First-principles data

MgZnS2 (space group I-42d), +3% uniaxial strain along [110]
functional: HISS
lowest optical phonon at the zone centre (negative if imaginary): 110.2 cm⁻¹

cubic perovskite BaMoO3 (space group Pm-3m), +1.2% biaxial strain in the (001) plane
functional: HSE06
volume: 13.1 Å³ per atom

ordered TiSSe0.5Te0.5 (space group P3m1)
functional: optB88-vdW
volume: 22.6 Å³ per atom

BaLa2Ag (space group P4mm)
functional: r²SCAN
calculated band gap: 0.00 eV

CaLi2InS4 (space group I-42m)
functional: PBEsol
remark: doubtful: the cell is unstable against strain in DFT
elastic constant C11: 0.28 GPa
elastic constant C12: 93.71 GPa
elastic constant C13: 28.19 GPa
elastic constant C33: 54.46 GPa
elastic constant C44: 9.96 GPa

Ga2Al2P3Sb (space group C2)
functional: BEEF-vdW
remark: without LO-TO splitting
top optical phonon: 421 cm⁻¹

LuScIn4S8 (space group C2/m), -3% biaxial strain in the (010) plane, other dimensions held
functional: PET-OMAD-S (machine-learned potential)
energy relative to the unstrained cell: 18.27 meV/atom
mean in-plane stress, positive in tension: -4.401 GPa

N2Se3O (space group Cc)
functional: r2SCAN+D3(BJ)
remark: without LO-TO splitting
top optical phonon: 855 cm⁻¹

CaAu3Ga2 (space group Cmmm)
functional: vdW-DF3-opt2
volume: 19.5 Å³ per atom

2H-Si0.5Ge0.5, at 2 GPa
functional: HSE06
lattice constant a: 3.881 Å
lattice constant c: 6.408 Å
density: 4.002 g/cm³
mean distance to the nearest neighbour: 2.381 Å
shortest distance from Ge to its first shell of neighbours: 2.381 Å
longest distance from Ge to its first shell of neighbours: 2.397 Å

Rb2Na2HgAs2 (space group R-3m)
functional: PET-MAD-S 1.6 (machine-learned potential)
volume: 35.9 Å³ per atom

ZrTa2Rh9 (space group P-3m1), +2% uniaxial strain along [11-20]
functional: r²SCAN
mean transverse strain: -0.495 %